CH6O8P2Pu in P2_1/c, No. 14 by HSE06 => calculated E_gap 3.31 eV